transition-state theory on rev-vdW-DF2//r²SCAN+rVV10 run on amorphous HfO2 with 6.7 OH per nm², reaction O-H* + HfCl4 → O-HfCl3* + HCl at a full inhibitor layer of CF3C2H4SH (bound by CF3C2H4SH + OH* → C3H4SF3* + H2O; 3.3 per nm²), 1.19 nm² cell, gas at 10 Pa (remark: not checked against measurements; an unconfirmed saddle; one patch of a glass that a learned potential made; the separated products may be too high; with estimated vibrations) finished: log10 of the net rate per site in s⁻¹, ignoring competing reactions (150 °C) = 3.4, log10 of the net rate per site in s⁻¹, ignoring competing reactions (250 °C) = 2.7, log10 of the net rate per site in s⁻¹, ignoring competing reactions (350 °C) = 2.1
transition-state theory on r²SCAN+rVV10 run on bare TiN(100), reaction [C3H4F3S]* + Ru(EtCp)2 → EtCp* + [C3H4F3S]Ru(EtCp) (Ru(EtCp)2 = bis(ethylcyclopentadienyl)ruthenium) at a full inhibitor layer of CF3C2H4SH (bound by CF3C2H4SH → C3H4SF3* + ½ H2; 5.6 per nm²), less one molecule per cell,, 1.78 nm² cell, gas at 10 Pa (remark: not checked against measurements; from a constrained structure, not a true saddle; the final products' energy is unknown; with estimated vibrations) finished: log10 of the net rate per site in s⁻¹, ignoring competing reactions (150 °C) = -63.3, log10 of the net rate per site in s⁻¹, ignoring competing reactions (250 °C) = -51.4, log10 of the net rate per site in s⁻¹, ignoring competing reactions (350 °C) = -43.3
transition-state theory on r²SCAN+rVV10 run on (2×2)-O/Ru(0001) with 1/4 ML of O at hcp sites, reaction MoCl5 → MoCl4* + Cl* at a full inhibitor layer of (dimethylamino)trimethylsilane (bound by SiMe3(NMe2) → SiC3H9* + C2H6N*; 1.1 per nm²), less one molecule per cell,, 1.76 nm² periodic slab, gas held at 10 Pa (remark: not checked against measurements; an unconfirmed saddle; other bonds change too; the product can fall back, so it assumes a further step that takes 1 s; with estimated vibrations) finished: log10 of the net rate per site in s⁻¹, ignoring competing reactions (250 °C) = 3.7, log10 of the net rate per site in s⁻¹, ignoring competing reactions (400 °C) = 3.1, log10 of the net rate per site in s⁻¹, ignoring competing reactions (550 °C) = 2.7
rev-vdW-DF2//r²SCAN+rVV10 run on amorphous SiO2 with 4.1 OH per nm², reaction O-H* + Hf(NMe2)4 → O-Hf(NMe2)3* + HNMe2 (Hf(NMe2)4 = tetrakis(dimethylamido)hafnium) at a full inhibitor layer of octylphosphonic acid (bound by OctPO3H2 + OH* → PC8H18O3* + H2O; 4.1 per nm²), less one molecule per cell,, 1.45 nm² cell (remark: not checked against measurements; an unconfirmed saddle; one patch of a glass that a learned potential made; the reference layer relaxed to a lower form; the slab has a lower form) finished: transition-state energy (relative to the separated reactants) = 0.75 eV, activation barrier (from the adsorbed state) = 1.46 eV
r²SCAN+rVV10 run on W(110) with a (2×1) overlayer of 0.5 ML O in threefold hollow sites, reaction MoOCl4 → MoOCl3* + Cl*, slab cell with a surface area of 1.13 nm² (remark: not checked against measurements; a structure isn't fully relaxed) finished: reaction energy (from the separated reactants to the adsorbed products) = -4.04 eV
transition-state theory on rev-vdW-DF2//r²SCAN+rVV10 run on bare (110) face of copper, bis(ethylcyclopentadienyl)ruthenium adsorbed on a full inhibitor layer of (dimethylamino)trimethylsilane (bound by SiMe3(NMe2) → SiC5H14N* + ½ H2; 1.9 per nm²), less one molecule per cell,, slab cell with a surface area of 1.08 nm² (remark: not checked against measurements; with estimated vibrations) finished: Arrhenius activation energy of molecular desorption (250 °C) = 1.16 eV, log10 of the rate constant of molecular desorption in s⁻¹ (150 °C) = 3.9, log10 of the rate constant of molecular desorption in s⁻¹ (250 °C) = 6.5, log10 of the rate constant of molecular desorption in s⁻¹ (350 °C) = 8.3